Within r2SCAN+rVV10, La$_{3}$Ir$_{2}$Zn$_{3}$ (space group Cmcm, orthorhombic) is found to have a shear modulus of elasticity of 21 GPa and a Young's modulus E of 58 GPa.
Within r²SCAN, PtGe$_{2}$ (space group Pnnm, orthorhombic) is found to have a shear modulus of elasticity of 59 GPa and a Young's modulus E of 154 GPa.
Within r²SCAN, Pu$_{2}$AlSi$_{2}$ (space group Immm, orthorhombic) is found to have a shear modulus of elasticity of 55 GPa and a Young's modulus E of 136 GPa.
L10 FeNi (space group P4/mmm, tetragonal) was studied in r²SCAN, where its shear modulus of elasticity equals 83 GPa and its Young's modulus E equals 219 GPa.